| Compound | Case | Method | Remark | Smallest bonded Al–Ru distance [Å] | Largest bonded Al–Ru distance [Å] | Shortest Al–Al bond length [Å] | max. Al-Al bond distance [Å] | Al(surface)-O(adsorbate) bond distance [Å] |
|---|---|---|---|---|---|---|---|---|
| clean (110) surface of RuAl | surface Al atom (bonded to 6 Ru and 2 Al, and to O of the adsorbate; level with the adsorbate-free surface's top heavy atom; one of 2 alike) beside reacted RuO4 (split into O2Ru (on Al and Ru) and 2 × O (on Al and Ru)), at a coverage of 1.00/nm² | r2SCAN+rVV10 | other products may be lower | 2.45 | 2.80 | 2.91 | 2.93 | 1.78 |